Calculated properties

Q: What does DD-PBE0 on r²SCAN geometries give for an extra Ba atom in hydrogenated amorphous silicon nitride (SiN:H) with 20% H (charge +2, Fermi level at mid-gap, mean over cells' lowest sites) (remark: not checked against measurements; the glass is a bond-switching model; the guest binds to a flaw of the glass in some cells)?
A: The incorporation energy relative to an isolated Ba atom is -3.58 eV.

Q: What does r²SCAN+rVV10 give for wurtzite Al0.83Sc0.17N with compensating vacancies on 2.08% of the cation sites and compensating vacancies on 2.08% of the N sites (stress-free, one quasi-random Al39Sc8N47 cell)?
A: The Al effective coordination number is 3.9, the average bond length of Al is 1.892 Å, the Sc effective coordination number is 3.9, the average bond length of Sc is 2.072 Å, the N effective coordination number is 3.8 and the average bond length of N is 1.911 Å.

Task: estimate the HSE06 (relaxed in HSE06) result for amorphous indium gallium zinc oxide (In:Ga:Zn = 3:2:1 in atomic ratio) with interstitial hydrogen (sample #8 (174 atoms), Fermi level at the CBM, relative to ½H2) (remark: a learned potential made the glass; not checked against measurements; includes a lasting rearrangement of the glass).
Answer: defect formation energy at the lowest-energy site (q = -1, OH beside two trapped electrons) 0.08 eV

Task: estimate the LAK with a full core hole on r²SCAN geometries result for an O atom (neighbours Ga at 1.83 Å (which has 4 O), Zn at 2.07 Å (4 O), Zn at 2.07 Å (3 O), In at 2.14 Å (6 O); 3.06 Å from the defect) at an O vacancy (charge +2; the missing O was bonded to 1 In, 1 Ga and 1 Zn; nearest metals Zn at 2.1 Å, In at 2.5 Å, Ga at 3.0 Å, Ga at 3.1 Å and Ga at 3.5 Å) in melt-quenched amorphous InGaZnO4 (quench rate 270 K/ps) (remark: such values missed their lab check; a learned potential made the glass).
Answer: O K-edge absorption onset shift relative to the same atom without the defect 0.62 eV and O K-edge XAS spectral centroid relative to that of the same atom in the absence of the defect 0.31 eV

Q: What does optB88-vdW//r²SCAN+rVV10 give for the reaction AcOH → OAc* + H* (by O-H scission; AcOH = acetic acid) on amorphous TiO2 with 4.1 OH/nm² (1.46 nm² supercell) (remark: r2SCAN+rVV10 missed its lab check on barriers; one patch of a glass that a learned potential made)?
A: The activation energy E_a referenced to the adsorbed state is 0.23 eV and the ΔE_TS (vs. separated reactants) is -1.05 eV.

Task: estimate the HSE06 + Boltzmann transport with a constant mean free path result for WAl4 (No. 8) (r2SCAN-relaxed structure, c < a < b) (remark: not checked against measurements).
Answer: orbital MR (B ⊥ I, Bλ = 100 T nm, three-axis average) 0.98 %, orbital MR (B ⊥ I, Bλ = 1000 T nm, three-axis average) 35 %, three-axis-averaged longitudinal orbital magnetoresistance at Bλ = 100 T·nm 0.26 % and three-axis-averaged longitudinal orbital magnetoresistance at Bλ = 1000 T·nm 9.6 %

Task: estimate the detailed balance with unit sticking on RPBE//rev-vdW-DF2 result for adsorbed CH3CCH on β-phase Mo2N(001) with a mixed Mo–N termination (remark: the same calculation in rev-vdW-DF2 missed its lab check on binding energies).
Answer: log10 k_des (s⁻¹) at 200 °C 0.7, log10 k_des (s⁻¹) at 300 °C 3.7 and log10 k_des (s⁻¹) at 400 °C 5.8

Q: What does optB88-vdW//r²SCAN+rVV10 give for the reaction [C2H3O2]* + MoO2Br2 → Br* + [C2H3O2]MoO2Br at a full inhibitor layer of acetic acid (bound by AcOH + NH2* → C2H3O2* + NH3; 4.3 per nm²) on amorphous Si3N4 with 4.3 NH2 and 4.3 NH per nm² (1.16 nm² cell) (remark: not checked against measurements; from a constrained structure, not a true saddle; its edge-sharing tetrahedra may be unusually reactive; one patch of a glass that a learned potential made; the slab has a lower form)?
A: The ΔE_TS (vs. separated reactants) is 1.38 eV and the activation energy E_a referenced to the adsorbed state is 2.39 eV.

Q: What does HSE06 give for Ge_Sn defect in a free-standing 1T-SnS2 monolayer (remark: such sites, shapes and spins missed their lab check)?
A: The μ_spin, net, at charge -2 is 0.0 Bohr magnetons, the d(Ge–S) to the nearest neighbour at q = -2 is 2.69 Å and the atomic charge of Ge by Bader partitioning, total charge -2 is 0.99 e.

Task: estimate the rev-vdW-DF2 result for the reaction Ru(acac)2(CO)2* → Ru(CH3C(O)CHC(CH2)O)(acac)(CO)2* + H* on Ru(0001) precovered with 12.6 Si per nm² (1.59 nm² cell, acac: acetylacetonate) (remark: this method missed its lab check on clean surfaces' barriers; the surface itself rearranges; an adsorbed state may be short-lived; the layer has a lower arrangement that the search missed; the barrier may be far too high, as the path may not begin at the reactant's lowest pose; the layer rearranges into a lower form than its reference; the search may have missed a lower arrangement of the layer; only an estimate, as no saddle converged).
Answer: forward activation barrier from the adsorbed reactant 0.63 eV

Task: estimate the r²SCAN+rVV10 result for an inhibitor layer of ethanol (bound by EtOH + OH* → C2H5O* + H2O) on OH-covered Cu2O(100) (5.6 bridging OH per nm²), a model for native Cu oxide (1.43 nm² periodic slab, molecular surface concentration 0.7 nm⁻²).
Answer: mean oxygen-copper bond length to the surface 1.84 Å, average Bader partial charge of the largest surface-bound fragment of a molecule -0.60 e and Δμ_z of the cell relative to the uninhibited surface, with z along the outward normal and positive meaning positive end outward 0.08 e Å

Q: What does rev-vdW-DF2 give for the MoO2Cl adsorbate on a Mo/Si-terminated (110) slab of tetragonal MoSi2?
A: The zero-point energy change on adsorption (ΔZPE) is 0.02 eV, the net adsorbate charge (Bader partitioning of the electron density) is -1.19 e, the adsorption-induced work function change at a coverage of one adsorbate per 1.25 nm² is 0.39 eV and the wavenumber of the stiffest harmonic adsorbate mode is 702 cm^-1.

Q: What does PBEsol give for polar orthorhombic (Pca21) Hf0.5Zr0.5O2 with Sc on 12.5% of the cation sites and Nb on 12.5% of the cation sites (stress-free, one quasi-random Hf12Zr12Sc4Nb4O64 cell) (remark: not checked against measurements)?
A: The direction-averaged optical permittivity is 5.55.

Q: What does ωB97M-V/SMD//B3LYP-D4 give for the aqueous cleavage of the Si-O bond of Si(OPO(OH)2)(OSiH3)2-OSiH3 (a cluster model of SiO2) by acid hydrolysis with H3O⁺ (1 M etchant, 3 more waters treated explicitly, associative channel) (remark: this method missed its lab check; probably too high, as the hydronium must stay beside the bond)?
A: The gas-phase electronic contribution to ΔG‡ at 25 °C is -64.6 kJ mol⁻¹, the continuum solvation contribution to the Gibbs energy of activation at 25 °C is 58.9 kJ mol⁻¹, the ΔZPE‡ at 25 °C is 7.0 kJ mol⁻¹, the thermal enthalpy part of the Gibbs energy barrier at 25 °C is -7.6 kJ mol⁻¹ and the entropic contribution (−TΔS‡) to the Gibbs free energy of activation at 25 °C is 73.9 kJ mol⁻¹.

Task: estimate the ωB97X-D3(BJ) result for the gas-phase reaction Ru(EtCp)(dmpd) + C6H5OH → Ru(OC6H5)(dmpd) + EtCpH (second reactant: a molecular model of a phenolic hydroxyl; surface modeled: an oxidised carbon mask, or a resist; EtCpH: 1-ethylcyclopentadiene, dmpd: 2,4-dimethylpentadienyl).
Answer: ΔS‡ (298 K, 1 bar, singlet path, vs. separated reactants) -195.6 J/(mol K) and ZPE contribution to ΔH‡ relative to the separated reactants on the singlet surface -10.0 kJ mol⁻¹

Task: estimate the r²SCAN result for MgCu2-type Al2Lu (remark: not checked against measurements).
Answer: Fermi surface area (both spin channels included) 21.7 Å⁻², mean Fermi velocity v_F 5.44 ×10⁵ m/s and density of states at the Fermi level 0.560 states/(eV atom)

Q: What does HSE06-D3//r²SCAN+rVV10 give for HfCp2Me2 adsorbed on hydroxylated monoclinic ZrO2(-111), with 4.5 bridging OH per nm² (coverage 0.75 per nm², intact) (remark: not checked against measurements; a bond of the surface opens)?
A: The adsorbate binding energy E_b (more negative = stronger binding) is -1.37 eV.

Q: What does PBE0-D3(BJ) give for the gas-phase reaction Ti(OMe)4 + SiH4 → TiH(OMe)3 + SiH3(OMe)?
A: The magnitude of the imaginary frequency at the transition state is 219 cm^-1, the breaking Si-H bond length in the transition state is 1.620 Å, the breaking Ti-O bond length in the transition state is 1.984 Å, the d_TS(Ti-H), forming bond is 1.943 Å and the d_TS(O-Si), forming bond is 1.839 Å.

Q: What does r²SCAN give for an ordered alloy with Al on 1 of 4 Ga sites in GaAs (F-43m) (neutral Ga3AlAs4 cell of symmetry P-43m, in tension along [111], other stresses relaxed) (remark: on a coarse k-mesh that may miss the band edges)?
A: The band gap at the r2SCAN peak stress (highest occupied to lowest unoccupied level, zero if the solute adds carriers) is 0.00 eV.

Task: estimate the CCSD(T)//ωB97X-D3(BJ) result for gaseous SbH2Ph (name: dihydrido(phenyl)antimony) (remark: not checked against measurements).
Answer: adiabatic ionisation potential (AIP) 8.38 eV

Task: estimate the PBEsol on rescaled r²SCAN geometries result for a pair of substitutional silver (replacing copper) and interstitial nitrogen atoms in Cu (copper) (No. 225) (separated by 2.20 Å, 4 host atoms adjacent to both, 5 Cu around N, 108-site supercell) (remark: not checked against measurements).
Answer: binding energy (positive for attraction) -0.435 eV

Task: estimate the r²SCAN result for a substitutional C impurity next to a substitutional Sb impurity (C_Si–Sb_Si) in Si (silicon) (charge 0, C3v symmetry, atom: the defect's C, with 3 Si as neighbours).
Answer: on-site IFC along the stiffest principal axis (rest of the lattice fixed) 17.4 eV/Å², middle eigenvalue of the on-site force-constant matrix with all other atoms held fixed 16.8 eV/Å² and on-site IFC (softest axis, other atoms fixed) 3.34 eV/Å²

Task: estimate the detailed balance with unit sticking on r²SCAN+rVV10//rev-vdW-DF2 result for Co(EtCp)2 adsorbed on Co(0001) (remark: the same calculation in rev-vdW-DF2 missed its lab check on binding energies).
Answer: log10 k_des (s⁻¹) at 200 °C 0.2, log10 k_des (s⁻¹) at 300 °C 3.5 and log10 k_des (s⁻¹) at 400 °C 5.8

Q: What does LDA give for wurtzite GaN alloyed with Gd at 33.3% of the cation sites ((0001) film, in-plane biaxial strain +1%, a single quasi-random Ga32Gd16N48 configuration) (remark: the same calculation in r2SCAN+rVV10 missed its lab check)?
A: The ordinary component of the high-frequency dielectric tensor, E ⊥ c is 6.79 and the ε_∞,∥ is 6.79.